Computed values

crystal & space group & case & method & remark & result \\
\hline
α-quartz SiO$_{2}$ & P3$_{2}$21, trigonal & B$_{\mathrm{Si}}$-As$_{\mathrm{Si}}$ pair, charge +1, spin 1/2, about C1 symmetry, nucleus: O with 2 Si at 1.61 to 1.63 Å, 4.72 Å from the atom with the most spin & r2SCAN on HSE06 geometries & HSE06, which gave the structure, may spread the hole too far; in a test radical the isotropic part was over 25% off the all-electron value & isotropic ¹⁷O hyperfine coupling a -6.43 MHz; axial ¹⁷O hyperfine coupling b (A∥ = a + 2b) -2.74 MHz \\
m-HfO$_{2}$ & - & Ni$_{\mathrm{Hf}}$ defect, charge +1, spin 1/2, about C1 symmetry, nucleus: O with 1 Ni at 1.95 Å and 2 Hf at 2.37 to 2.40 Å, with the most spin & PBEsol on HSE06 geometries & a lower, rearranged state exists; the ground state is unsure & isotropic ¹⁷O hyperfine coupling a -25.5 MHz; axial ¹⁷O hyperfine coupling b (A∥ = a + 2b) -85.8 MHz; quadrupole coupling eQVzz/h of ¹⁷O -5.99 MHz; net spin on the atom (in its Voronoi cell) 0.611 electrons \\
sapphire (Al$_{2}$O$_{3}$) & - & Cu$_{\mathrm{Al}}$ defect, charge 0, spin 1, about C3 symmetry, nucleus: O with 4 Al at 1.86 to 1.97 Å, 4.66 Å from the atom with the most spin, mean of 3 alike & DD-PBE0 on HSE06 geometries & - & isotropic ¹⁷O hyperfine coupling a -1.01 MHz; axial ¹⁷O hyperfine coupling b (A∥ = a + 2b) -0.70 MHz; quadrupole coupling eQVzz/h of ¹⁷O 2.40 MHz; net spin on the atom (in its Voronoi cell) 0.007 electrons \\